Computed values

[HSE06] ordered Ge0.5Si0.5O2 [P2/c, monoclinic]: calculated lowest direct bandgap = 5.47 eV
[HSE06] YBiO4 [P2/c, monoclinic]: calculated lowest direct bandgap = 2.21 eV
[r2SCAN] B4As3P [P-43m, cubic]: calculated lowest direct bandgap = 1.51 eV
[HSE06] ordered Cd0.5Zn0.5Te0.5S0.5 [P3m1, trigonal]: calculated lowest direct bandgap = 1.47 eV, mass density = 5.14 g/cm³, decomposition energy (negative if stable) = 78 meV per atom